DFT results

An O atom (bonded to 1 In, 1 Ga and 1 Zn; 3.43 Å from the defect) at an O vacancy holding one H (charge -1; as H on metal; the missing O was bonded to 1 In, 1 Ga and 2 Zn; nearest metals Ga at 1.9 Å, Zn at 2.1 Å, In at 2.3 Å, Ga at 2.4 Å and Zn at 2.5 Å) in amorphous InGaZnO4 (cooled at 270 K/ps) was studied in r2SCAN (remark: not checked against measurements; a learned potential made the glass; metals trap two of the electrons, and in HSE06 such forms are almost never as stable as charge +1; without the cell's charged background, about 0.2 eV higher per unit of positive charge; with the core hole its sign may differ), where its initial-state O 1s core-level binding energy shift relative to the O average in the defect-free film equals -0.23 eV and its initial-state contribution to the O 1s binding energy shift, referenced to the same atom with no defect present equals 0.02 eV. Within r2SCAN, an O atom (bonded to 1 In, 1 Ga and 1 Zn; 3.77 Å from the defect) at interstitial H (charge +1; as a hydroxyl; nearest metals In at 2.6 Å, In at 2.7 Å, In at 2.7 Å, Zn at 2.9 Å and Ga at 3.0 Å) in amorphous InGaZnO_x (In/Ga/Zn molar ratio 3/1/2) (remark: not checked against measurements; a learned potential made the glass; the structure isn't a minimum in HSE06; without the cell's charged background, about 0.2 eV higher per unit of positive charge; with the core hole its sign may differ) is found to have an initial-state O 1s core-level binding energy shift relative to the O average in the defect-free film of -0.37 eV and an initial-state contribution to the O 1s binding energy shift, referenced to the same atom with no defect present of -0.08 eV. Within r2SCAN, an O atom (bonded to 2 In and 2 Zn; 3.05 Å from the defect) at interstitial H (charge -1; as H on metal; nearest metals Zn at 1.7 Å, In at 1.9 Å, Zn at 2.3 Å, In at 2.7 Å and In at 3.3 Å) in amorphous In-Ga-Zn oxide (In:Ga:Zn = 3:1:1) (remark: not checked against measurements; a learned potential made the glass; usually not the lowest form at this charge; includes a lasting rearrangement of the glass; without the cell's charged background, about 0.2 eV higher per unit of positive charge; with the core hole its sign may differ) is found to have an initial-state O 1s core-level binding energy shift relative to the O average in the defect-free film of -0.02 eV and an initial-state contribution to the O 1s binding energy shift, referenced to the same atom with no defect present of -0.09 eV.